Calculated properties

tetragonal Ca2Rh4Sn3Sb (No. 115) / r2SCAN meta-GGA / ε2 at 3 eV excluding the intraband (Drude) term 8.0 / ε2 at 5 eV excluding the intraband (Drude) term 6.3
tetragonal Ti4TaAl5 (No. 123) / r2SCAN meta-GGA / reflectance (λ = 450 nm) 49 % / reflectance (λ = 550 nm) 50 % / reflectance (λ = 633 nm) 51 % / reflectance (λ = 650 nm) 52 %
Nb2Ni3Ru3 (Pmmm) / r2SCAN meta-GGA / mean Bader charge on niobium atoms 1.32 e / mean Bader charge on nickel atoms -0.33 e / mean Bader charge on ruthenium atoms -0.54 e
tetragonal Y2Pd2O5 (No. 84) / r2SCAN meta-GGA / m* of holes parallel to the (001) plane 3.1 m_e / hole effective mass along the c axis 3.6 m_e